Calculated properties

Compound & Space group & System & Theory & Calculated energy gap [eV] & experimental value \\
\hline
BiCa4Te2Br & I4/mmm & at 2 GPa & hybrid DFT (HSE06) & 1.6 & - \\
rutile GeO2 & P42/mnm & +2% uniaxial strain along [110] & WC & 1.6 & unstrained GeO2 (rutile, P42/mnm): band gap = 4.68 eV \\
Al3PAsSb & P3m1 & (11-20) plane strained biaxially by +1.6% & MS2 & 0.7 & - \\
Sn2Cu3 & C2/m & - & WC & 0.0 & - \\
AlCu3S4 & I-42m & - & DFT-PBEsol & 0.0 & - \\
Ru2GeSn & P4/mmm & - & hybrid DFT (HSE06) & 0.0 & - \\
CuPt-type AgPd & - & - & revTPSS & 0.0 & - \\
AgYSr2F8 & I4/mmm & - & MS0 & 3.7 & - \\